DFT-r2SCAN gives YVSe4 in I41/amd, #141 an E_f of -1.20 eV atom⁻¹.
PET-MAD-S 1.6 (machine-learned potential) gives CdZn2S3 in Imm2, #44 an E_f of -0.95 eV atom⁻¹.